Simulation summary

Formula; Symmetry; Case; Method; (112̄0) out-of-plane strain [%]
Ni2Al; P-3m1; +1% biaxial strain in the (11-20) plane; LDA; -0.717
ordered Al₀.₅Ga₀.₅N; P3m1; biaxial ε_∥ = -1%, (112̄0) plane; r2SCAN; 0.645
ordered Cd₀.₅Hg₀.₅Se; P3m1; biaxial ε_∥ = -4.5%, (112̄0) plane; PBEsol; 5.647
C3 Hf4 N1; R3̄m; biaxial ε_∥ = -1.2%, (112̄0) plane; PBEsol; 0.615
As1 Cd1 Hg1 I1; R3m; biaxial ε_∥ = +1.5%, (112̄0) plane; PBE; -1.272
V₆BiSb (vanadium bismuth antimonide); P6̄m2; biaxial ε_∥ = +2%, (112̄0) plane; PBE; -1.422
V₂MnCoAs₂ (vanadium manganese cobalt arsenide); R3m; biaxial ε_∥ = -1.5%, (112̄0) plane; PBE; 1.279
AgAl₄ intermetallic; P6̄m2; biaxial ε_∥ = -1%, (112̄0) plane; PBEsol; 0.969
wurtzite cadmium oxide; P6₃mc; biaxial ε_∥ = +2%, (112̄0) plane; PBEsol; -2.808
CoPdNi intermetallic; P3m1; biaxial ε_∥ = -1.5%, (112̄0) plane; PBEsol; 1.307
ordered Si₀.₅Ge₀.₂₅Sn₀.₂₅; P3m1; biaxial ε_∥ = +1.6%, (112̄0) plane; r2SCAN; -1.142
α-silicon nitride; -; biaxial ε_∥ = +2.4%, (112̄0) plane; PBE; -1.479
InGa3Al2As6; P3m1; -0.5% biaxial strain in the (11-20) plane; r2SCAN; 0.303
ZrMoN₂ (zirconium molybdenum nitride); P3̄m1; biaxial ε_∥ = +1.5%, (112̄0) plane; PBEsol; -1.077
trigonal selenium; -; biaxial ε_∥ = +3.6%, (112̄0) plane; PBE+D3(BJ); -3.162
WC-type NbN; P-6m2; -0.75% biaxial strain in the (11-20) plane; PBE; 0.432
ordered Si₀.₅Ge₀.₅; R3m; biaxial ε_∥ = +0.5%, (112̄0) plane; PBEsol; -0.235
C2 Mo3 N2 Zr1; P3̄m1; biaxial ε_∥ = +1%, (112̄0) plane; r2SCAN; -0.762
Pb2HfZrO6; R3m; -1.2% biaxial strain in the (11-20) plane; PBE; 0.908
B1 In1 N1 Sb1; P3m1; biaxial ε_∥ = +0.75%, (112̄0) plane; PBEsol; -0.430
ε-indium sulfide; -; biaxial ε_∥ = -1.5%, (112̄0) plane; PBEsol; 1.524
Nb₄AlC₃ MAX phase; -; biaxial ε_∥ = -2.25%, (112̄0) plane; r2SCAN; 1.473
Mg₂CdZnO₄ (magnesium cadmium zinc oxide); P3m1; biaxial ε_∥ = -1%, (112̄0) plane; PBEsol; 1.182
ZrBeSi (zirconium beryllium silicide); P6₃/mmc; biaxial ε_∥ = -2%, (112̄0) plane; PBEsol; 0.867
C1 N2 Zr3; P3̄m1; biaxial ε_∥ = +1.5%, (112̄0) plane; PBEsol; -0.904
Na3As-type sodium antimonide; -; biaxial ε_∥ = -1.2%, (112̄0) plane; PBEsol; 0.547
C3 Ge1 Sn4; P3m1; biaxial ε_∥ = -1.2%, (112̄0) plane; rev-vdW-DF2; 1.063
EuGe2-type calcium disilicide; -; biaxial ε_∥ = -0.75%, (112̄0) plane; PBEsol; 0.434
B1 C1 V1; P6̄m2; biaxial ε_∥ = +2.4%, (112̄0) plane; LDA; -1.843
MgNi₃O₄ (magnesium nickel oxide); R3̄m; biaxial ε_∥ = +2.4%, (112̄0) plane; PBEsol; -2.028
ScInAl₂N₄ (scandium indium aluminum nitride); P3m1; biaxial ε_∥ = -1.5%, (112̄0) plane; PBE; 1.324
Ni₂In₃ intermetallic; P3̄m1; biaxial ε_∥ = +0.5%, (112̄0) plane; PBEsol; -0.447